Calculated properties

We ran r2SCAN on LaCeCu2Si2 (space group P-6m2) and found that its magnetic moment is 0.17 μ_B/atom.